formula, case, functional, remark, result
a-In–Ga–Zn–O with cation ratio In:Ga:Zn = 1:4:1, "O atom (neighbours Ga at 1.84 Å (which has 4 O), Ga at 1.87 Å (4 O), Ga at 2.13 Å (6 O)), melt-quench model no. 8, without defects, 1 eV smearing, energy calibration from the experimental ZnO peak position", r²SCAN with a full core hole, not checked against measurements; a learned potential made the glass, peak cross-section of the O K-edge absorption (1st of 4 peaks) 1.19 Mb; peak cross-section of the O K-edge absorption (2nd of 4 peaks) 0.83 Mb; peak cross-section of the O K-edge absorption (3rd of 4 peaks) 0.69 Mb; peak cross-section of the O K-edge absorption (4th of 4 peaks) 0.38 Mb
a-Ga-Zn-O (cation ratio Ga:Zn = 1:5), "O atom (neighbours Ga at 1.88 Å (which has 4 O), Zn at 1.94 Å (4 O), Zn at 2.00 Å (4 O), Zn at 2.01 Å (4 O)), melt-quench model no. 7, without defects, 1 eV smearing, energy calibration from the experimental ZnO peak position", LAK with a full core hole on r²SCAN geometries, not checked against measurements; a learned potential made the glass, peak cross-section of the O K-edge absorption (the only peak) 1.35 Mb
a-Ga-Zn-O (cation ratio Ga:Zn = 2:1), "O atom (neighbours Ga at 1.84 Å (which has 4 O), Ga at 1.84 Å (5 O), Zn at 2.05 Å (4 O)), melt-quench model no. 5, without defects, 1 eV smearing, energy calibration from the experimental ZnO peak position", r²SCAN with a full core hole, not checked against measurements; a learned potential made the glass, peak cross-section of the O K-edge absorption (1st of 2 peaks) 0.94 Mb; peak cross-section of the O K-edge absorption (2nd of 2 peaks) 1.05 Mb
a-In-Zn-O (cation ratio In:Zn = 1:1), "O atom (neighbours In at 2.05 Å (which has 4 O), In at 2.06 Å (5 O), In at 2.15 Å (6 O); 3.3 Å from the defect) at an O vacancy (charge +2; the missing O was bonded to 4 In; nearest metals In at 2.3 Å, In at 2.5 Å, In at 2.7 Å, In at 2.8 Å and Zn at 3.1 Å), convolved with a 1 eV broadening function, energies calibrated on the observed peak of ZnO", r²SCAN with a full core hole, not checked against measurements; a learned potential made the glass; includes a lasting rearrangement of the glass, peak cross-section of the O K-edge absorption (1st of 4 peaks) 0.89 Mb; peak cross-section of the O K-edge absorption (2nd of 4 peaks) 0.67 Mb; peak cross-section of the O K-edge absorption (3rd of 4 peaks) 0.71 Mb; peak cross-section of the O K-edge absorption (4th of 4 peaks) 0.36 Mb
a-In-Zn-O (cation ratio In:Zn = 2:1), "O atom (neighbours Zn at 2.05 Å (which has 4 O), In at 2.05 Å (5 O), Zn at 2.07 Å (4 O), In at 2.28 Å (5 O); 2.5 Å from the defect) at an O vacancy (charge +2; the missing O was bonded to 1 In and 3 Zn; nearest metals Zn at 2.0 Å, Zn at 2.0 Å, Zn at 2.3 Å, In at 2.7 Å and In at 3.3 Å), convolved with a 1 eV broadening function, energies calibrated on the observed peak of ZnO", r²SCAN with half a core hole, not checked against measurements; a learned potential made the glass, peak cross-section of the O K-edge absorption (1st of 4 peaks) 0.90 Mb; peak cross-section of the O K-edge absorption (2nd of 4 peaks) 0.97 Mb; peak cross-section of the O K-edge absorption (3rd of 4 peaks) 0.95 Mb; peak cross-section of the O K-edge absorption (4th of 4 peaks) 0.54 Mb
a-InGaZnO₄ (cooling rate 3 K/ps), "O atom (neighbours Ga at 1.88 Å (which has 4 O), Ga at 2.03 Å (5 O), In at 2.12 Å (5 O); 2.09 Å from the defect) at an O vacancy (charge +2; the missing O was bonded to 1 In, 1 Ga and 2 Zn; nearest metals Ga at 1.9 Å, In at 2.1 Å, Zn at 2.5 Å, Zn at 2.5 Å and In at 3.7 Å), convolved with a 1 eV broadening function, energies calibrated on the observed peak of ZnO", r²SCAN with half a core hole, not checked against measurements; a learned potential made the glass, peak cross-section of the O K-edge absorption (1st of 2 peaks) 1.30 Mb; peak cross-section of the O K-edge absorption (2nd of 2 peaks) 0.65 Mb
a-Ga-Zn-O (cation ratio Ga:Zn = 1:2), "O atom (neighbours Ga at 1.88 Å (which has 4 O), Zn at 1.95 Å (4 O), Zn at 1.99 Å (4 O)), melt-quench model no. 2, without defects, 1 eV smearing, energy calibration from the experimental ZnO peak position", r²SCAN with half a core hole, not checked against measurements; a learned potential made the glass, peak cross-section of the O K-edge absorption (1st of 2 peaks) 1.17 Mb; peak cross-section of the O K-edge absorption (2nd of 2 peaks) 0.48 Mb